Crystal, Space group, Case, Method, Remark, Electron affinity (EA) [eV], lab value
zircon-type YAsO4, I41/amd, "(110) surface, 5.0 Å film", DFT-PBEsol, -, 4.05, -
CsInSe3, P21/c, "(100) surface plane, 8.0 Å slab", DFT (LDA), -, 3.23, -
AlN, Fm-3m, "(110) surface, 7.2 Å film", DFT-PBE, -, 3.72, AlN (P63mc): electron affinity = 1.9 eV
β-yttrium disilicate, C2/m, "(110) surface plane, 16.3 Å slab", DFT-r2SCAN, -, 1.68, -
chalcopyrite magnesium germanium phosphide, -, "(110) surface plane, 8.2 Å slab", DFT-r2SCAN, -, 4.34, -
rock-salt RbBr, Fm-3m, "(110) surface, 12.4 Å film", DFT-r2SCAN, -, 1.26, -
zinc-blende GaSb, F-43m, "(110) surface, 13.2 Å film", PBE+rVV10L, -, 4.14, "electron affinity = 4.06 eV (single crystal, (110) face, photoelectric threshold minus gap)"
wurtzite H4NF, -, "(10-10) surface plane, 11.3 Å slab", DFT (LDA), -, 1.29, -
Ge3Si, P-4m2, "(100) surface plane, 13.9 Å film with H-terminated surfaces", HSE03, -, 3.34, -
cubic boron nitride, -, "(110) surface plane, 7.6 Å slab", DFT-PBEsol, -, 4.27, "BN (cubic, F-43m): electron affinity = -0.3 eV"
GaAl4P5, I-4, "(100) surface, 4.3 Å film", DFT-PBE, -, 5.04, -
InAlAsSb, R3m, "(11-20) surface, 8.6 Å film", DFT-PBEsol, -, 4.08, -
lead bromide, R-3m, "nanosheet, 1-layer-thick film", DFT-PBE, -, 4.40, -
In2SeS, P-3m1, "nanosheet, 3-layer", PBE+D3(BJ), doubtful, 4.69, -
SnPb3O4, I4mm, "nanosheet, 2-layer", HSE06@PBE, doubtful, 1.85, -
B1 lead sulfide, -, "(001) surface plane, 15.0 Å slab", DFT-PBEsol, -, 3.69, PbS (Fm-3m): electron affinity = 4.6 eV (300 K)
Bi4S3Te3, Cm, "nanosheet, 1-layer-thick film", PBE+D3(BJ), doubtful, 4.27, -
In2NP, Pmc21, "(110) surface plane, 10.0 Å slab", r²SCAN+D4, -, 4.48, -
Ga2PAs, R3m, "(11-20) surface plane, 7.8 Å slab", DFT-r2SCAN, -, 4.06, -
CdSn2Te3, P-3m1, "(10-10) surface plane, 15.5 Å slab", WC, -, 4.20, -
barium tetrafluorostannate, P4/nmm, "nanosheet, 1-layer-thick film", PBE+D3(BJ), -, 1.41, -
cristobalite-type germanium dioxide, P41212, "(100) surface plane, 7.4 Å slab", DFT-PBEsol, -, 4.90, -
diamond cubic silicon, -, "(001) surface plane, 9.6 Å film with H-terminated surfaces", DFT-HSE06, -, 3.53, -
2H-tungsten ditelluride, P63/mmc, "nanosheet, 4-layer", r²SCAN+rVV10, -, 3.76, -
hexagonal-diamond germanium, P63/mmc, "(10-11) surface plane, 7.8 Å film with H-terminated surfaces", DFT-PBE, -, 3.75, -
yttrium oxyiodide, P4/nmm, "nanosheet, 2-layer", HSE06@PBE, -, 2.22, -
manganese selenite, Pnma, "(100) surface plane, 12.0 Å slab", MS2, not the ground state, 3.95, -
Ga3Te2Se, Cm, "nanosheet, 2-layer", r²SCAN+rVV10, -, 3.66, -
germanium diiodide, -, "neutral V(I) in a sheet, 36 atoms/cell", HSEsol, -, 4.28, -
WSeTe, P-3m1, "nanosheet, 1-layer-thick film", DFT-PBE, doubtful, 3.11, -
wurtzite zinc telluride, -, "(11-20) surface plane, 10.9 Å slab", DFT-HSE06, -, 3.14, ZnTe (F-43m): electron affinity = 3.5 eV (300 K)
alumina, R-3, "(11-20) surface plane, 4.8 Å slab", HSE06@PBE, -, 3.07, Al2O3 (phase not stated): electron affinity = 1.92 eV